{"compound": "Ba2CuCo2O5", "space_group": "Immm, orthorhombic", "method": "DFT (r2SCAN)", "computed gap between filled and empty bands at the mesh's k-points, which can be wider than the band gap (0 if under 0.1 eV) [eV]": 0.00}
{"compound": "Dy3Fe20As6", "space_group": "Fm-3m, cubic", "method": "DFT (PBE)", "remark": "4f levels left out", "computed gap between filled and empty bands at the mesh's k-points, which can be wider than the band gap (0 if under 0.1 eV) [eV]": 0.00}
{"compound": "Mn2Rh7Cu19", "space_group": "P4/mmm, tetragonal", "method": "DFT (PBE)", "computed gap between filled and empty bands at the mesh's k-points, which can be wider than the band gap (0 if under 0.1 eV) [eV]": 0.00}
{"compound": "LiV2OF7", "space_group": "Cm", "method": "PBE+U", "computed gap between filled and empty bands at the mesh's k-points, which can be wider than the band gap (0 if under 0.1 eV) [eV]": 1.98}
{"compound": "VFeO2F2", "space_group": "Pmc21", "method": "PBE+U", "computed gap between filled and empty bands at the mesh's k-points, which can be wider than the band gap (0 if under 0.1 eV) [eV]": 1.24}
{"compound": "NaMnS2O8", "space_group": "P321", "method": "PBE+U", "computed gap between filled and empty bands at the mesh's k-points, which can be wider than the band gap (0 if under 0.1 eV) [eV]": 0.00}
{"compound": "Mg16Fe12Hg", "space_group": "Cm, monoclinic", "method": "DFT (PBE)", "computed gap between filled and empty bands at the mesh's k-points, which can be wider than the band gap (0 if under 0.1 eV) [eV]": 0.00}
{"compound": "Li2Co12As7", "space_group": "P-6", "method": "DFT (PBE)", "computed gap between filled and empty bands at the mesh's k-points, which can be wider than the band gap (0 if under 0.1 eV) [eV]": 0.00}
{"compound": "Na4Li2NiO4", "space_group": "P21/m, monoclinic", "method": "DFT (r2SCAN)", "computed gap between filled and empty bands at the mesh's k-points, which can be wider than the band gap (0 if under 0.1 eV) [eV]": 1.42}
{"compound": "Sr4Mg3NiF16", "space_group": "Cm, monoclinic", "method": "DFT (r2SCAN)", "computed gap between filled and empty bands at the mesh's k-points, which can be wider than the band gap (0 if under 0.1 eV) [eV]": 2.88}
{"compound": "Sr4ZrCr3O12", "space_group": "Cmmm", "method": "PBE+U", "computed gap between filled and empty bands at the mesh's k-points, which can be wider than the band gap (0 if under 0.1 eV) [eV]": 0.00}
{"compound": "Nd2Fe15Al2", "space_group": "R-3m", "method": "DFT (PBE)", "remark": "4f levels left out", "computed gap between filled and empty bands at the mesh's k-points, which can be wider than the band gap (0 if under 0.1 eV) [eV]": 0.00}